{"formula": "CaAg2Se4", "sg": "No. 88", "xc": "r2SCAN meta-GGA", "lattice constant a [Å]": 7.481, "cell length c [Å]": 12.34, "mass density [g/cm^3]": 5.501, "avg. NN distance rNN [Å]": 2.580, "shortest center-to-vertex distance in the Ag coordination polyhedron [Å]": 2.501, "first-shell Ag bond distance (max.) [Å]": 2.532}